Calculations on Mg₃BeSeTe₂S in Cm with PBEsol+D3(BJ) (remark: doubtful: it includes the strain energy of another functional's geometry) yield a mixing energy relative to BeMg₃SeTe₃ and BeMg₃SeS₃ in the Cm structure of 80.77 meV atom⁻¹.